ωB97M-V//ωB97X-D3(BJ) run on gas-phase abstraction Ru(EtCp)2 + H → Ru(cyclo[C(CHCH3)CHCHCHCH])(EtCp) + H2 (remark: this method missed its lab check on transition metals' reaction enthalpies) finished: enthalpy of reaction at 298 K = -52.3 kJ/mol, Gibbs free energy of the products relative to the reactants at 100 °C and 1 bar = -65.2 kJ/mol, Gibbs free energy of the products relative to the reactants at 200 °C and 1 bar = -68.7 kJ/mol, Gibbs free energy of the products relative to the reactants at 300 °C and 1 bar = -72.4 kJ/mol, Gibbs free energy of the products relative to the reactants at 400 °C and 1 bar = -76.1 kJ/mol